Simulation summary

r2SCAN+rVV10 predicts that SiTeSe [I212121] has a theoretical E_g (direct) of 1.56 eV. r2SCAN meta-GGA predicts that the manganese molybdenum nitride Mn3MoN4 [C2/m] has a formation enthalpy of -0.61 eV atom⁻¹.